First-principles data

* gas-phase AlH(CH₃)₂···SiH(CH₃)₃ adduct formed prior to ligand exchange to AlH₂(CH₃) and Si(CH₃)₄, singlet: PBE0-D3(BJ)//ωB97X-D3(BJ) (remark: not checked against measurements) enthalpy at 298 K with respect to the infinitely separated reactants -38.4 kJ/mol
* gas-phase ligand-exchange intermediate (reactants MoOF₄ + BCl₃, products MoOClF₃ + BCl₂F), singlet, with both the old and the new bonds: PW6B95-D3(BJ)//ωB97X-D3(BJ) (remark: not checked against measurements) enthalpy at 298 K with respect to the infinitely separated reactants 3.6 kJ/mol
* an intermediate of the gas-phase ligand exchange Ti(CH3)CpCl2 + Al(CH3)3 → Ti(CH3)2CpCl + Al(CH3)2Cl, singlet, with both the old and the new bonds: PW6B95-D3(BJ)//ωB97X-D3(BJ) (remark: not checked against measurements) enthalpy at 298 K with respect to the infinitely separated reactants -29.7 kJ/mol
* product complex of the gas-phase abstraction Ti(CH3CH(CH3)O)4 + OH → Ti(CH3CH(CH2)O)(CH3CH(CH3)O)3 + H2O, doublet: r2SCAN-D4//ωB97X-D3(BJ) (remark: not checked against measurements) enthalpy at 298 K with respect to the infinitely separated reactants -97.4 kJ/mol
* prereactive complex in the gas-phase abstraction reaction of ZrF₄ with GeH₃ forming ZrF₃ and GeH₃F, doublet: r2SCAN-D4//ωB97X-D3(BJ) (remark: not checked against measurements) enthalpy at 298 K with respect to the infinitely separated reactants -14.8 kJ/mol
* complex of PtH(CH₃)(CO)₂ with AlH₂(CH₃) formed when Pt(CH₃)₂(CO)₂ and AlH₃ exchange ligands in the gas phase, singlet: PW6B95-D3(BJ)//ωB97X-D3(BJ) (remark: not checked against measurements) enthalpy at 298 K with respect to the infinitely separated reactants -90.6 kJ/mol
* product complex of the gas-phase silylation Rh(MeCp)(chd) + SiH4 → Rh(SiH3)(chd) + MeCpH, singlet; MeCpH: 1-methylcyclopentadiene, chd: 1,3-cyclohexadiene: r2SCAN-D4//ωB97X-D3(BJ) (remark: not checked against measurements) enthalpy at 298 K with respect to the infinitely separated reactants 9.6 kJ/mol
* product complex of the gas-phase abstraction Rh(MeCp)(chd) + F → Rh(cyclo[CH2CHCHCHCHCH])(MeCp) + HF, doublet; chd: 1,3-cyclohexadiene: PW6B95-D3(BJ)//ωB97X-D3(BJ) (remark: not checked against measurements) enthalpy at 298 K with respect to the infinitely separated reactants -255.0 kJ/mol
* reactant complex (RC) for MoBr₄ + (CH₃)₃CNH₂ → Mo((CH₃)₃CNH)Br₃ + HBr (protolysis, gas phase), triplet: PBE0-D3(BJ)//ωB97X-D3(BJ) (remark: not checked against measurements) enthalpy at 298 K with respect to the infinitely separated reactants -101.0 kJ/mol
* reactant complex of the gas-phase insertion MoH2(EtCp)2 + SiF2 → MoH(SiHF2)(EtCp)2, singlet: PBE0-D3(BJ)//ωB97X-D3(BJ) (remark: not checked against measurements) enthalpy at 298 K with respect to the infinitely separated reactants -66.4 kJ/mol
* complex of MoO₂ClI with TiCl₃I formed when MoO₂I₂ and TiCl₄ exchange ligands in the gas phase, singlet: PBE0-D3(BJ)//ωB97X-D3(BJ) (remark: not checked against measurements) enthalpy at 298 K with respect to the infinitely separated reactants -0.5 kJ/mol
* reactant complex of the gas-phase ligand exchange Pt(acac)2 + Al(CH3)2Cl → Pt(acac)Cl + Al(acac)(CH3)2, singlet; acac: acetylacetonate: PBE0-D3(BJ)//ωB97X-D3(BJ) (remark: not checked against measurements) enthalpy at 298 K with respect to the infinitely separated reactants -78.3 kJ/mol
* reactant complex (RC) for the insertion reaction RhH(CO)₄ + GeH₂ → Rh(GeH₃)(CO)₄ in the gas phase, singlet: r2SCAN-D4//ωB97X-D3(BJ) (remark: not checked against measurements) enthalpy at 298 K with respect to the infinitely separated reactants -66.5 kJ/mol
* product complex of Nb(N(CH₃)₂)5 + HCl → Nb(N(CH₃)₂)4Cl + HN(CH₃)₂ (gas-phase protolysis), singlet: PBE0-D3(BJ)//ωB97X-D3(BJ) (remark: not checked against measurements) enthalpy at 298 K with respect to the infinitely separated reactants -139.7 kJ/mol
* the reactant complex of the gas-phase oxygen transfer RuCl2(CO)2 + N2O → RuOCl2(CO)2 + N2, singlet: PBE0-D3(BJ)//ωB97X-D3(BJ) (remark: not checked against measurements) enthalpy at 298 K with respect to the infinitely separated reactants -39.1 kJ/mol
* reactant complex of the gas-phase insertion WH2Cp2 + GeH2 → WH(GeH3)Cp2, singlet: PW6B95-D3(BJ)//ωB97X-D3(BJ) (remark: not checked against measurements) enthalpy at 298 K with respect to the infinitely separated reactants -98.6 kJ/mol
* post-reaction adduct of the vapor-phase protonolysis Sc(N(CH₃)₂)3 + CH₃OH → Sc(N(CH₃)₂)2(CH₃O) + HN(CH₃)₂, singlet: ωB97M-V//ωB97X-D3(BJ) (remark: not checked against measurements) enthalpy at 298 K with respect to the infinitely separated reactants -203.4 kJ/mol
* the reactant complex of the gas-phase ligand exchange RhCl(CO)2 + SiF4 → RhF(CO)2 + SiClF3, singlet: r2SCAN-D4//ωB97X-D3(BJ) (remark: not checked against measurements) enthalpy at 298 K with respect to the infinitely separated reactants -39.0 kJ/mol
* the reactant complex of the gas-phase protolysis SnCl4 + CH3CH2OH → Sn(CH3CH2O)Cl3 + HCl, singlet: ωB97M-V//ωB97X-D3(BJ) (remark: not checked against measurements) enthalpy at 298 K with respect to the infinitely separated reactants -43.6 kJ/mol
* the product complex of the gas-phase ligand exchange NbH3Cl2 + AlH3 → NbH4Cl + AlH2Cl, singlet: PBE0-D3(BJ)//ωB97X-D3(BJ) (remark: not checked against measurements) enthalpy at 298 K with respect to the infinitely separated reactants -150.2 kJ/mol
* product complex of the gas-phase ligand exchange Co(acac)2 + Si2H6 → CoH(acac) + CH3C(O)CHC(CH3)OSiH2SiH3, quartet; acac: acetylacetonate: PBE0-D3(BJ)//ωB97X-D3(BJ) (remark: not checked against measurements) enthalpy at 298 K with respect to the infinitely separated reactants 78.5 kJ/mol
* the reactant complex of the gas-phase oxidative addition Rh(C2H4)(acac) + HF → RhH(C2H4)(acac)F, singlet; acac: acetylacetonate: PBE0-D3(BJ)//ωB97X-D3(BJ) (remark: not checked against measurements) enthalpy at 298 K with respect to the infinitely separated reactants -52.9 kJ/mol
* pre-reaction complex of the gas-phase oxidative addition Rh(Me-amd)(CO) + SiH₂Cl₂ → RhH(Me-amd)(SiHCl₂)(CO), singlet; Me-amd: N,N'-dimethylacetamidinate: PBE0-D3(BJ)//ωB97X-D3(BJ) (remark: not checked against measurements) enthalpy at 298 K with respect to the infinitely separated reactants -98.2 kJ/mol
* product complex of the gas-phase reaction Ru(EtCp)(dmpd) + SiH(NH2)3 → RuH(EtCp) + Si(NH2)3(CH(C(CH2)(CH3))2), singlet; second reactant: a molecular model of a hydride on nitride; surface modeled: silicon nitride; dmpd: 2,4-dimethylpentadienyl: PW6B95-D3(BJ)//ωB97X-D3(BJ) (remark: not checked against measurements) enthalpy at 298 K with respect to the infinitely separated reactants 16.5 kJ/mol
* product complex of the gas-phase protolysis Rh(hfac)(CO)2 + HCl → RhCl(CO)2 + Hhfac, singlet; Hhfac: hexafluoroacetylacetone (enol), hfac: hexafluoroacetylacetonate: ωB97M-V//ωB97X-D3(BJ) (remark: not checked against measurements) enthalpy at 298 K with respect to the infinitely separated reactants -8.2 kJ/mol
* pre-reactive complex for the silylation reaction YCl₃ + SiHCl₃ → Y(SiCl₃)Cl₂ + HCl in the gas phase, singlet: r2SCAN-D4//ωB97X-D3(BJ) (remark: not checked against measurements) enthalpy at 298 K with respect to the infinitely separated reactants -56.6 kJ/mol
* pre-reactive complex for the oxidative addition reaction Mo(CH₂CHCHCH₂)₂ + H₂O → MoH(CH₂CHCHCH₂)₂(OH) in the gas phase, triplet: PW6B95-D3(BJ)//ωB97X-D3(BJ) (remark: not checked against measurements) enthalpy at 298 K with respect to the infinitely separated reactants -24.9 kJ/mol
* an intermediate of the gas-phase insertion MoOCl3 + SiF2 → MoO(SiClF2)Cl2, doublet, with both the old and the new bonds: ωB97M-V//ωB97X-D3(BJ) (remark: not checked against measurements) enthalpy at 298 K with respect to the infinitely separated reactants -103.1 kJ/mol
* the product complex of the gas-phase silylation W((CH3)3CN)2(N(CH3)2)2 + SiH4 → W((CH3)3CN)2(N(CH3)2)(SiH3) + HN(CH3)2, singlet: r2SCAN-D4//ωB97X-D3(BJ) (remark: not checked against measurements) enthalpy at 298 K with respect to the infinitely separated reactants 11.1 kJ/mol
* reactant complex of the gas-phase addition MoO2(acac)2 + BCl3 → MoO(BCl2O)(acac)2Cl, singlet; acac: acetylacetonate: PBE0-D3(BJ)//ωB97X-D3(BJ) (ωB97X-V for some structures) (remark: not checked against measurements) enthalpy at 298 K with respect to the infinitely separated reactants -87.2 kJ/mol
* product complex of the gas-phase protolysis Cu(hfac)(vtms) + HI → Cu(vtms)I + Hhfac, singlet; Hhfac: hexafluoroacetylacetone (enol), hfac: hexafluoroacetylacetonate, vtms: vinyltrimethylsilane, SiC5H12: ωB97M-V//ωB97X-D3(BJ) (remark: not checked against measurements) enthalpy at 298 K with respect to the infinitely separated reactants -40.9 kJ/mol
* reactant complex of the gas-phase oxidative addition WCp2 + SiH2Cl2 → W(SiH2Cl)Cp2Cl, triplet: PW6B95-D3(BJ)//ωB97X-D3(BJ) (remark: not checked against measurements; strong spin-orbit coupling is left out) enthalpy at 298 K with respect to the infinitely separated reactants -53.7 kJ/mol